Simulation summary

r²SCAN predicts that an O atom (bonded to 2 In and 1 Ga at 1.86 to 2.18 Å) in amorphous In-Ga-O with In:Ga = 3:1 (quenched sample no. 8, free of defects) (remark: such values missed their lab check; a learned potential made the glass) has an electric quadrupole coupling constant C_Q of the O-17 nucleus of 4.02 MHz and a quadrupole asymmetry parameter η of 0.24.
transition-state theory with Eckart tunneling on PW6B95-D3(BJ)//ωB97X-D3(BJ) predicts that the gas-phase protolysis NbH3Cp2 + HI → NbH2Cp2I + H2 (remark: the same calculation in ωB97M-V missed its lab check on rates) has a log₁₀[k∞(100 °C)/(cm³ molec⁻¹ s⁻¹)] of -16.8, a log₁₀[k∞(200 °C)/(cm³ molec⁻¹ s⁻¹)] of -15.9, a log₁₀[k∞(300 °C)/(cm³ molec⁻¹ s⁻¹)] of -15.2 and a log₁₀[k∞(400 °C)/(cm³ molec⁻¹ s⁻¹)] of -14.7.